{"formula": "TiCuAl5", "sg": "P4/mmm", "xc": "HSE", "formation energy from the elements [eV/atom]": -0.2}
{"formula": "Ga6SbAs5", "sg": "Cm", "xc": "r2SCAN+rVV10", "remark": "doubtful: it includes the strain energy of another functional's geometry", "formation energy from the elements [eV/atom]": -0.2}
{"formula": "RbRhO2", "sg": "R-3m", "xc": "RPA@r2SCAN", "formation energy from the elements [eV/atom]": -1.2}
{"formula": "KNa2P", "sg": "Pmmn", "xc": "rMS-RPBEl", "formation energy from the elements [eV/atom]": -0.3}
{"formula": "Bi3AsS2Se4", "sg": "Cm", "xc": "rVV10", "formation energy from the elements [eV/atom]": -0.3}
{"formula": "ZrP2O6F2", "sg": "P-3m1", "xc": "GGA-PBEsol", "remark": "doubtful: it includes the strain energy of another functional's geometry", "formation energy from the elements [eV/atom]": -2.8}
{"formula": "SrCaF2Br2", "sg": "P-1", "xc": "SevenNet-0 (machine-learned potential)", "formation energy from the elements [eV/atom]": -3.1}
{"formula": "Sc6NiPd2Zn3", "sg": "Cmmm", "xc": "MACE-MPA-0 (machine-learned potential)", "formation energy from the elements [eV/atom]": -0.6}
{"formula": "ordered Sc0.5In0.5YN2", "sg": "C2/m", "xc": "PET-OMat-S+D3(BJ) (machine-learned potential)", "formation energy from the elements [eV/atom]": -1.4}
{"formula": "ZrInSeS", "sg": "R3m", "xc": "GGA-PBEsol", "formation energy from the elements [eV/atom]": -1.1}
{"formula": "Hf2CSn MAX phase", "sg": "P63/mmc", "xc": "SevenNet-0 (machine-learned potential)", "formation energy from the elements [eV/atom]": -0.8}
{"formula": "Sr4SnSi2GeO12", "sg": "P1", "xc": "r²SCAN", "formation energy from the elements [eV/atom]": -2.8}
{"formula": "In4BNP4", "sg": "Cm", "xc": "DFT-LDA", "remark": "doubtful: it includes the strain energy of another functional's geometry", "formation energy from the elements [eV/atom]": -0.1}
{"formula": "Rb2TiCl4Br2", "sg": "I4/mmm", "xc": "r2SCAN+rVV10+SOC", "remark": "doubtful: it includes the strain energy of another functional's geometry", "formation energy from the elements [eV/atom]": -2.1}
{"formula": "NaGaTe2", "sg": "P-3m1", "xc": "HSE", "remark": "doubtful: it includes the strain energy of another functional's geometry", "formation energy from the elements [eV/atom]": -0.5}
{"formula": "ordered Mg1.5Zn0.5SnO4", "sg": "R-3m", "xc": "GGA-PBEsol", "formation energy from the elements [eV/atom]": -2.1}
{"formula": "SrNiRuGe2", "sg": "I-4m2", "xc": "HSE", "formation energy from the elements [eV/atom]": -0.6}
{"formula": "In2GaAlO6", "sg": "P-6m2", "xc": "r²SCAN", "formation energy from the elements [eV/atom]": -2.3}
{"formula": "ZrC2", "sg": "P6/mmm", "xc": "DFT-LDA", "formation energy from the elements [eV/atom]": 0.7}
{"formula": "MgZn5S4Se2", "sg": "P3m1", "xc": "optB86b-vdW", "remark": "doubtful: it includes the strain energy of another functional's geometry", "formation energy from the elements [eV/atom]": -0.9}
{"formula": "ordered Cd0.25Hg0.25Zn0.5Se", "sg": "P-42m", "xc": "r²SCAN", "formation energy from the elements [eV/atom]": -0.7}
{"formula": "NaAuS", "sg": "Cmcm", "xc": "PET-OMat-S (machine-learned potential)", "formation energy from the elements [eV/atom]": -0.7}
{"formula": "Hf2MoPt", "sg": "Fm-3m", "xc": "PET-OMAD-S (machine-learned potential)", "formation energy from the elements [eV/atom]": -0.6}
{"formula": "antiperovskite Sr3SnO", "sg": "Pm-3m", "xc": "DFT-LDA", "formation energy from the elements [eV/atom]": -1.7}